[DD-PBE0] nitrogen substituting for oxygen in amorphous indium zinc oxide with In:Zn = 1:3, substituting for O that had Zn neighbors at 1.95, 2.00 and 2.03 Å and one In at 2.05 Å, Fermi energy at the conduction band edge, with respect to ½N₂ and ½O₂ (remark: a learned potential made the glass; not checked against measurements, and a related check on crystals missed; one site in one model): formation energy of the defect in the +1 charge state = 5.68 eV, formation energy of the defect in the -1 charge state = 3.58 eV
[rev-vdW-DF2] COOH on the Co/Si-terminated (110) surface of CoSi₂ (remark: this method missed its lab check): formation energy referenced to gas-phase H₂O, CH₄ and H₂ = 1.12 eV